Calculated properties

KAgMgTe2 (P3m1), temperature: 300
functional: Boltzmann equation in r2SCAN+rVV10
mean lattice thermal conductivity in r2SCAN with dispersion forces at 300 K: 1.05 W/(m K)

Ba3TeO4Br2 (Amm2)
functional: Boltzmann equation in r2SCAN+rVV10
mean lattice thermal conductivity in r2SCAN with dispersion forces at 300 K: 2.32 W/(m K)
lattice thermal conductivity in its worst direction at 300 K by the Boltzmann equation in r2SCAN: 0.81 W/(m K)
share of the lattice thermal conductivity that is tunnelling between modes at 300 K by the Boltzmann equation in r2SCAN: 5 %
mean width of the phonons, as a share of their frequency, at 300 K by the Boltzmann equation in r2SCAN: 2.0 %
ratio of the best direction's lattice thermal conductivity to the worst's at 300 K by the Boltzmann equation in r2SCAN: 3.86

CaCl2-type CaBr2, temperature: 300
functional: Boltzmann equation in r2SCAN+rVV10
mean lattice thermal conductivity in r2SCAN with dispersion forces at 300 K: 1.57 W/(m K)
lattice thermal conductivity in its worst direction at 300 K by the Boltzmann equation in r2SCAN: 1.38 W/(m K)
ratio of the best direction's lattice thermal conductivity to the worst's at 300 K by the Boltzmann equation in r2SCAN: 1.25
mean width of the phonons, as a share of their frequency, at 300 K by the Boltzmann equation in r2SCAN: 3.1 %
share of the lattice thermal conductivity that is tunnelling between modes at 300 K by the Boltzmann equation in r2SCAN: 7 %

Ca3Sb2Te2S4 (R-3m)
functional: Boltzmann equation in r2SCAN+rVV10
mean lattice thermal conductivity in r2SCAN with dispersion forces at 300 K: 2.39 W/(m K)

KLaSe2 (P63/mmc), temperature: 300
functional: Boltzmann equation in r2SCAN+rVV10
mean lattice thermal conductivity in r2SCAN with dispersion forces at 300 K: 4.20 W/(m K)
lattice thermal conductivity in its worst direction at 300 K by the Boltzmann equation in r2SCAN: 1.68 W/(m K)
ratio of the best direction's lattice thermal conductivity to the worst's at 300 K by the Boltzmann equation in r2SCAN: 3.21
mean width of the phonons, as a share of their frequency, at 300 K by the Boltzmann equation in r2SCAN: 1.1 %
share of the lattice thermal conductivity that is tunnelling between modes at 300 K by the Boltzmann equation in r2SCAN: 2 %